Simulation summary

| formula | space group | system | functional | remark | result |
|---|---|---|---|---|---|
| Mo | Im-3m | free-standing 0.75 nm diameter [100] nanowire, 9 atoms per repeat | r2SCAN | this method missed its lab check on elements' work functions; magnetic here, unlike the bulk, perhaps spuriously | Φ 3.95 eV |
| SiCl overlayer on Rh(211) | - | 1.07 nm² cell | rev-vdW-DF2 | the surface itself rearranges | WF at 11.2 per nm² 5.19 eV; mean Bader partial charge summed over each adsorbate, at 11.2 adsorbates per square nanometer 0.69 e |